Simulation summary

Crystal	Space group	Case	Functional	Remark	Association energy (Fermi energy at the conduction band edge, energy released on pairing) [eV]
alpha-alumina	R3̄c	(Ge_Al + Mg_Al) complex	HSE06	some electrons of Ge_Al–Mg_Al(-4) may be the host's own; some electrons of Ge_Al(-3) may be the host's own	-0.95